Computed values

At the PW6B95-D3(BJ)//ωB97X-D3(BJ) level, the entrance-channel complex of the gas-phase Al(C2H5)2(OH) + H2O → Al(C2H5)(OH)2 + C2H6 protolysis (multiplicity = 1) (remark: not checked against measurements) shows a H(298 K) − ΣH(free reactants, 298 K) of -70.8 kJ mol⁻¹.
According to r2SCAN-D4//ωB97X-D3(BJ), the pre-reaction complex of the gas-phase ligand exchange VOCl3 + AlH(CH3)2 → VH(O)Cl2 + Al(CH3)2Cl (multiplicity = 1) (remark: not checked against measurements) has a H(298 K) − ΣH(free reactants, 298 K) of -87.0 kJ mol⁻¹.
According to PBE0-D3(BJ)//ωB97X-D3(BJ) (ωB97X-V for some structures), the reactant complex of the gas-phase abstraction Ru(C6H6)(chd) + O → Ru(cyclo[CH2CHCHCHCHCH])(C6H6) + OH (triplet; chd: 1,3-cyclohexadiene) (remark: not checked against measurements) has a H(298 K) − ΣH(free reactants, 298 K) of -208.0 kJ mol⁻¹.
At the ωB97M-V//ωB97X-D3(BJ) level, the reactant complex of the gas-phase abstraction Rh(Me-amd)(CO)2 + NH2 → Rh(CH3NC(CH3)NCH2)(CO)2 + NH3 (doublet; Me-amd: N,N'-dimethylacetamidinate) (remark: not checked against measurements) shows a H(298 K) − ΣH(free reactants, 298 K) of -18.5 kJ mol⁻¹.
According to ωB97M-V//ωB97X-D3(BJ), the reactant complex of the gas-phase ligand exchange Rh(EtCp)(cod) + Al(CH3)3 → Rh(CH3)(cod) + Al(EtCp)(CH3)2 (singlet; cod: 1,5-cyclooctadiene) (remark: not checked against measurements) has a H(298 K) − ΣH(free reactants, 298 K) of -44.6 kJ mol⁻¹.
According to PW6B95-D3(BJ)//ωB97X-D3(BJ), the entrance-channel complex of the gas-phase Hf(NH2)3I + NH3 → Hf(NH2)4 + HI protolysis (multiplicity = 1) (remark: not checked against measurements) has a H(298 K) − ΣH(free reactants, 298 K) of -62.2 kJ mol⁻¹.
At the PBE0-D3(BJ)//ωB97X-D3(BJ) level, the reactant complex of the gas-phase ligand exchange AlH(CH3CH(CH3)O)(CH3) + BH3 → AlH2(CH3CH(CH3)O) + BH2CH3 (multiplicity = 1) (remark: not checked against measurements) shows a H(298 K) − ΣH(free reactants, 298 K) of -180.4 kJ mol⁻¹.
At the PBE0-D3(BJ)//ωB97X-D3(BJ) level, the product complex of the gas-phase protolysis PtF6 + (CH3)2NNH2 → Pt(CH3N(CH3)NH)F5 + HF (triplet) (remark: not checked against measurements; strong spin-orbit coupling is left out) shows a H(298 K) − ΣH(free reactants, 298 K) of -385.7 kJ mol⁻¹.